LDA predicts that monoclinic SnPbSi2O8 (#10) has a heat of formation of -2.17 eV atom⁻¹.
OFR2 predicts that rhombohedral NaLaTe2 (#166) has a volume of 33.3 A^3/atom.
r2SCAN+D3(BJ) gives trigonal Zr2Sn2PtS10 (#164) a unit-cell parameter a of 3.636 Å, a c of 28.74 Å, a crystal density of 4.721 g/cc, a mean nearest-neighbour (NN) spacing of 2.529 Å, a shortest Sn–neighbor distance in the first coordination shell of 2.562 Å and a distance from Sn to its farthest first-shell neighbor of 2.563 Å.
vdW-DF2 gives SrTlGaP2 (C2/m) a volume of 28.6 A^3/atom.